DFT results

At the ωB97X-D3(BJ) level, gaseous SnH3(NMe2)⁻ (doublet, anion of: (dimethylamido)trihydridotin) (remark: the ion is at best metastable) shows a largest H-Sn-N angle of 169 degrees.
According to ωB97X-D3(BJ), gaseous SnH3(NHMe)⁻ (doublet, anion of: trihydrido(methylamido)tin) (remark: the ion is at best metastable) has a largest H-Sn-N angle of 166 degrees.